Computed values

1. amorphous InGaZnO4 (cooled at 270 K/ps), O atom (bonded to 3 In; 3.15 Å from the defect) at an O vacancy (charge +2; the missing O was bonded to 1 In, 1 Ga and 1 Zn; nearest metals In at 1.9 Å, Zn at 2.0 Å, Ga at 2.5 Å, Ga at 3.1 Å and Ga at 3.3 Å): DFT (r2SCAN) (remark: not checked against measurements; a learned potential made the glass; without the cell's charged background, about 0.2 eV higher per unit of positive charge; with the core hole its sign may differ) initial-state O 1s core-level shift (CLS) from the mean O binding energy in the defect-free film -0.52 eV, defect-induced initial-state shift in the O 1s binding energy of the same atom 0.07 eV